Simulation summary

According to SevenNet-0 (machine-learned potential), Bi1 Hf2 K1 O6 (space group P4/mmm) has a lowest optical phonon at the zone centre (negative if imaginary) of -153.5 cm⁻¹.
At the GGA-PBEsol level, FeAs (space group P63/mmc) (remark: not the ground state) shows a lowest optical phonon at the zone centre (negative if imaginary) of 181.8 cm⁻¹.
According to r²SCAN, P2 Sr1 Zn2 (space group P-3m1) (applied [11-20]–[0001] shear of +4.5%) has a lowest optical phonon at the zone centre (negative if imaginary) of 87.03 cm⁻¹.
At the Stillinger-Weber (force field) level, HgZnS2 (space group Cm) shows a lowest optical phonon at the zone centre (negative if imaginary) of 50.02 cm⁻¹.
At the optB88-vdW level, Cd3 Na2 Te4 (space group P-43m) (remark: doubtful) shows a lowest optical phonon at the zone centre (negative if imaginary) of -327.5 cm⁻¹.
According to SevenNet-l3i5 (machine-learned potential), Ca1 Ge1 H2 O4 (space group I-42d) has a lowest optical phonon at the zone centre (negative if imaginary) of -572.0 cm⁻¹.
According to DFT-LDA, D022 TiAl3 (under uniaxial strain of -2.4% in the [110] direction) has a lowest optical phonon at the zone centre (negative if imaginary) of 205.7 cm⁻¹.
At the DFT-LDA level, Al1 V1 Zn2 (space group P4/mmm) (under biaxial strain of -3% in the (100) plane, other dimensions fixed) shows a lowest optical phonon at the zone centre (negative if imaginary) of 187.9 cm⁻¹.
At the PET-MAD-S 1.6 (machine-learned potential) level, C1 Hf3 N5 Nb3 (space group P2/m) shows a lowest optical phonon at the zone centre (negative if imaginary) of -91.48 cm⁻¹.
At the SevenNet-l3i5 (machine-learned potential) level, Al1 Fe3 Ni3 Sb1 (space group Amm2) shows a lowest optical phonon at the zone centre (negative if imaginary) of 85.27 cm⁻¹.
According to PBE+U, ordered Sn0.5Si0.5O2 (space group F-43m) has a lowest optical phonon at the zone centre (negative if imaginary) of -122.8 cm⁻¹.
According to SevenNet-0 (machine-learned potential), C5 Hf4 W1 (space group R-3m) has a lowest optical phonon at the zone centre (negative if imaginary) of 56.91 cm⁻¹.
According to GGA-PBE, Ba2 I1 Sb1 (space group P4/mmm) ((001)-plane biaxial strain: +1.6%) has a lowest optical phonon at the zone centre (negative if imaginary) of 34.33 cm⁻¹.
At the GGA-PBEsol level, Mg1 S1 Se1 Zn1 (space group P3m1) shows a lowest optical phonon at the zone centre (negative if imaginary) of 39.93 cm⁻¹.
According to GFN1-xTB (tight binding), Pb1 Si6 Sn1 (space group R3m) (keeping the SnGeSi6 lattice) has a lowest optical phonon at the zone centre (negative if imaginary) of -33.12 cm⁻¹.
At the PET-OMat-S (machine-learned potential) level, Mg1 O2 Sr1 (space group Pnma) shows a lowest optical phonon at the zone centre (negative if imaginary) of 80.02 cm⁻¹.
At the SevenNet-l3i5 (machine-learned potential) level, As1 Ba1 Li1 (space group P-6m2) ((0001)-plane biaxial strain: -2.4%) shows a lowest optical phonon at the zone centre (negative if imaginary) of 67.36 cm⁻¹.
According to PET-OMAD-S+D3(BJ) (machine-learned potential), Al4 As6 B3 N1 (space group R3m) has a lowest optical phonon at the zone centre (negative if imaginary) of 29.64 cm⁻¹.
At the DFT-LDA level, ordered Cd0.5Zn0.5O (space group P3m1) ((0001)-plane biaxial strain: -1.5%) shows a lowest optical phonon at the zone centre (negative if imaginary) of 59.97 cm⁻¹.
At the PBE+D3(BJ) level, ordered GaP0.5As0.5 (space group P3m1) shows a lowest optical phonon at the zone centre (negative if imaginary) of 61.60 cm⁻¹.
According to GGA-PBEsol, cubic Cs3Sb has a lowest optical phonon at the zone centre (negative if imaginary) of 40.20 cm⁻¹ and a birefringence (extraordinary less ordinary index) of 0.000.
At the PET-OMat-S (machine-learned potential) level, ordered RuGe0.5Si0.5 (space group P21) (+1.5% uniaxial deformation along [010], cell otherwise fixed) shows a lowest optical phonon at the zone centre (negative if imaginary) of 117.3 cm⁻¹.
According to SevenNet-0 (machine-learned potential), N5 Sc4 Y1 (space group R-3m) has a lowest optical phonon at the zone centre (negative if imaginary) of 100.3 cm⁻¹.
At the PET-MAD-S 1.6 (machine-learned potential) level, Ge1 Si5 (space group P3m1) (at 3 gigapascals) shows a lowest optical phonon at the zone centre (negative if imaginary) of 57.58 cm⁻¹.